DFT results

Formula, Theory, Remark, d_min(adatom–Ti) at the lowest-energy adsorption site [Å], "Vertical adatom height in the most favourable adsorption site, referenced to the clean surface's outermost atom [Å]", Absolute Hirshfeld spin moment of the adatom at its most stable site [μ_B]
isolated Al adatom on strained Ti(0001) (in-plane εxx = εyy = −1.5%), DFT (PBEsol), the program warned about an electronic state, 2.54, 1.97, 0.01